DFT results

| Crystal | Symmetry | Case | Theory | out-of-plane strain normal to (0001) [%] |
|---|---|---|---|---|
| Sb2SSeTe | R3m | -0.75% biaxial strain in the (0001) plane | PBE+D3(BJ) | 0.791 |